First-principles data

r2SCAN+rVV10 gives cubic PbHgS2 (Fd-3m, #227) a density of 8.42 g/cm³ and a cohesive energy of 2.87 eV/atom.
G0W0@r2SCAN gives orthorhombic CsLiO (Cmce, #64) a theoretical band gap by G0W0 of 4.38 eV.
r2SCAN gives tetragonal YCo4B4 (P42/n, #86) (remark: the magnetic order is undecided) a largest atomic moment of 0.27 μB, a magnetisation of 0.00 T, a size of the spin polarisation at Fermi level of 0.00 % and a lead of parallel spins over the best other order of -1 meV per magnetic atom.
r2SCAN+rVV10 predicts that a (101)-oriented orthorhombic NaGeSi2As3 surface (Pnma, #62) has an ionization energy of 4.9 eV.
HSE06 predicts that orthorhombic Ag2BiF5 (Pnma, #62) has a theoretical least direct gap of 4.47 eV, a theoretical band gap with spin-orbit coupling of 4.17 eV, a density of 6.63 g/cm³ and an energy above competing phases of 5 meV/atom.
r2SCAN gives a (11-20)-oriented trigonal MgPt2Al2 surface (P-3m1, #164) a work function of 4.3 eV.
r2SCAN+U gives trigonal V2WO8 (P-3m1, #164) (element: Li) a mean binding energy of Li in the voids of 2.99 eV, a mean voltage on filling with Li of 2.99 V, a swelling on filling with Li of -9.1 %, a Li atoms taken up per formula unit of 2 and an energy above rivals once filled with Li of 90 meV per atom.
r2SCAN gives monoclinic Co2NiPt3 (C2/m, #12) a shear modulus of 101 GPa and a Young's modulus of 262 GPa.